Simulation summary

crystal & symmetry & functional & bulk modulus [GPa] \\
\hline
Ti5WCo4 & P4/mmm & DFT (r2SCAN) & 191 \\
MoCu5 & P-62m & SevenNet-l3i5 (machine-learned potential) & 169 \\
Y$_{3}$Tl & Pm$\bar{3}$m & HISS & 43 \\
9R-BaGeO$_{3}$ & - & SevenNet-0 (machine-learned potential) & 103 \\
Al4AsSb3 & I-42m & PET-OMat-S (machine-learned potential) & 52 \\
ScPd$_{6}$Te & P4/mmm & hybrid DFT (HSE06) & 147 \\
W$_{2}$Ru$_{5}$Ni & Amm2 & PET-OMat-S (machine-learned potential) & 282 \\
RbScTe$_{2}$ & P6$_{3}$/mmc & SevenNet-0 (machine-learned potential) & 25 \\
TiTe3 & P4/mmm & MACE-MPA-0 (machine-learned potential) & 49 \\
Ti$_{8}$Ru$_{3}$Pd & P4/mmm & DFT-PBEsol & 172 \\
Sn6GeSi5 & P3m1 & GFN1-xTB (tight binding) & 59 \\
Mn$_{2}$Ir$_{4}$GaAl & P4/mmm & r²SCAN+rVV10 & 247 \\